Q: What does r²SCAN give for a (110) slab of HfRe in #221?
A: The surface formation energy is 2.74 J m-2.

Task: estimate the r2SCAN+rVV10 result for the (110) surface of CaY2Ge4O12 in Cmme (remark: may be polar).
Answer: surface formation energy 1.56 J m-2

Task: estimate the r²SCAN result for a (31-1) slab of Mn3Pd7 in #12.
Answer: surface formation energy 1.76 J m-2

Task: estimate the GGA-PBEsol result for a (110) slab of BaAg3Al5 in #63 (remark: perhaps lowered by a distortion).
Answer: surface formation energy 1.04 J m-2

Q: What does r²SCAN give for the (311) surface of Y2ZnO4 in Fd-3m?
A: The surface formation energy is 1.03 J m-2.

Task: estimate the r2SCAN+rVV10 result for a (102) slab of ordered Mg0.25Cd0.75Se in #121.
Answer: surface formation energy 0.52 J m-2

Task: estimate the r2SCAN+rVV10 result for a (001) slab of BiOS in #139 (remark: may be polar).
Answer: surface formation energy 0.69 J m-2

Q: What does r2SCAN+U give for a (110) slab of BaTm2NiO5 in #71 (remark: may be polar)?
A: The surface formation energy is 1.97 J m-2.

Task: estimate the r²SCAN result for a (111) slab of KNaLaNbO5 in #129.
Answer: surface formation energy 0.69 J m-2

Q: What does r²SCAN give for a (111) slab of LiCu2Si in #225?
A: The surface formation energy is 1.08 J m-2.

Task: estimate the r²SCAN result for a (100) slab of Li4BaPd2 in #136.
Answer: surface formation energy 0.63 J m-2

Q: What does r²SCAN give for the (110) surface of RbInTe2 in I4/mcm?
A: The surface formation energy is 0.19 J m-2.

Q: What does r²SCAN give for the (11-1) surface of Ga3AlN4 in Cm?
A: The surface formation energy is 2.01 J m-2.

Task: estimate the r2SCAN+rVV10 result for the (110) surface of Au4In3Sn in Pmm2.
Answer: surface formation energy 0.83 J m-2

Q: What does r2SCAN+rVV10 give for the (110) surface of In2SnSe in I-42d?
A: The surface formation energy is 0.49 J m-2.

Task: estimate the r²SCAN result for a (10-14) slab of Sr4Nb2O9 in #176.
Answer: surface formation energy 0.90 J m-2